First-principles data

Calculations on LuAt₃ [Cmcm, #63] with r2SCAN+D3(BJ) yield a lowest zone-center optical phonon frequency (negative if imaginary) of 20.12 1/cm.
Calculations on Hf2Rh2AsP [P-4m2] with SevenNet-0 (machine-learned potential) yield a lowest zone-center optical phonon frequency (negative if imaginary) of 37.90 1/cm.
Calculations on Mo₄Pt intermetallic [R-3m, #166] with PBEsol yield an out-of-plane (c-axis) ρλ product of 9.163 10⁻¹⁶ Ω m², a Hill-averaged Poisson ratio of 0.335, a longitudinal sound speed in the polycrystalline material of 5.718 km/s, a speed of sound (shear waves, polycrystal) of 2.848 km/s and a Debye temperature from elastic wave velocities of 383.0 K.
With OFR2, we obtain for calcium gold zinc germanide (CaAuZn₂Ge) [I4mm, #107] a density of states within about 0.2 eV of the Fermi energy of 0.320 states/eV per atom.